- Bi2Ba2O5 (P21/c): DFT (PBE) (remark: doubtful) reciprocal of the direction-averaged inverse hole effective mass 1.265 m0
- ordered Ga0.75Al0.25N (R-3m), (0001) plane strained biaxially by -0.75%: PBE+D4 reciprocal of the direction-averaged inverse hole effective mass 0.705 m0
- Al2GaAs3 (I-4m2): PBE+D3(BJ) reciprocal of the direction-averaged inverse hole effective mass 0.184 m0
- GeSi2N4 (Cc), (001) plane strained biaxially by -0.75%: mBJ (remark: doubtful) reciprocal of the direction-averaged inverse hole effective mass 1.481 m0
- SnCdMg2S4 (Pmm2): vdW-DF (remark: doubtful) reciprocal of the direction-averaged inverse hole effective mass 0.666 m0
- ordered MoS0.5Se1.5, isolated sheet, strained -0.75% along both in-plane axes: rSCAN reciprocal of the direction-averaged inverse hole effective mass 0.621 m0, E_strained − E_unstrained 1.890 meV per atom, mean in-plane 2D stress (positive = tensile) -1.175 N/m
- Al2LuLaO6 (R3): LAK (remark: doubtful) reciprocal of the direction-averaged inverse hole effective mass 1.671 m0
- Li2TaSbO6 (R-3): DFT (r2SCAN) reciprocal of the direction-averaged inverse hole effective mass 2.175 m0
- ordered W0.5Mo0.5Te2, isolated sheet, strained +0.8% along both in-plane axes: RPBE reciprocal of the direction-averaged inverse hole effective mass 0.492 m0
- InCsO2 (P63/mmc), pressure: 8 GPa: DFT (r2SCAN) reciprocal of the direction-averaged inverse hole effective mass 1.081 m0
- ordered In0.5Sc0.5N (I-42d): DFT-LDA reciprocal of the direction-averaged inverse hole effective mass 1.569 m0
- VTaSc2O8 (I-4): r2SCAN+rVV10 reciprocal of the direction-averaged inverse hole effective mass 2.176 m0
- ordered InTe0.375Se0.375S0.25 (Pm): PBE+D3(BJ) reciprocal of the direction-averaged inverse hole effective mass 0.132 m0
- ordered WS1.25Se0.75 (P3m1), (0001) biaxial strain, ε_∥ = -3%, ε_⊥ = 0: DFT (PBE) reciprocal of the direction-averaged inverse hole effective mass 1.241 m0
- ordered MoSe0.75Te1.25 (Pm), (001) plane strained biaxially by -2%: PBE+D2 (remark: doubtful) reciprocal of the direction-averaged inverse hole effective mass 1.964 m0
- FeBi2LaO6 (R3), pressure: 15 GPa: LAK reciprocal of the direction-averaged inverse hole effective mass 2.069 m0, maximum spin magnetic moment on a single atom 4.096 Bohr magnetons
- Na2O (Pn-3m), pressure: 2 GPa: DFT-LDA (remark: doubtful) reciprocal of the direction-averaged inverse hole effective mass 0.767 m0
- Zn3Hg3SSe5 (P3m1): LAK (remark: doubtful: the gap is so narrow that the bands may be inverted) reciprocal of the direction-averaged inverse hole effective mass 0.145 m0
- La2ScAlO6 (P4/mmm), at 3 GPa: optB86b-vdW reciprocal of the direction-averaged inverse hole effective mass 0.754 m0
- ordered Ga0.625Al0.375N (Cm), (001) biaxial strain, ε_∥ = +2.4%, ε_⊥ = 0: DFT-LDA reciprocal of the direction-averaged inverse hole effective mass 0.482 m0
- ordered Rb0.5Li0.5TaO3 (P4/mmm): DFT (PBEsol) (remark: doubtful) reciprocal of the direction-averaged inverse hole effective mass 1.765 m0
- NbGaPb2O6 (Amm2): DFT (PBEsol) reciprocal of the direction-averaged inverse hole effective mass 0.533 m0
- SnMgO2 (P21/m), uniaxial strain ∥ [010]: +1%: DFT (PBEsol) reciprocal of the direction-averaged inverse hole effective mass 1.203 m0, E_strained − E_unstrained 0.128 meV per atom, longitudinal stress in uniaxial tension (+) or compression (−) 0.437 GPa
- SnGa2Cd3O8 (Cm), (100) biaxial strain, ε_∥ = +2%, ε_⊥ = 0: PBE+D3(BJ) (remark: doubtful: the gap is so narrow that the bands may be inverted) reciprocal of the direction-averaged inverse hole effective mass 4.250 m0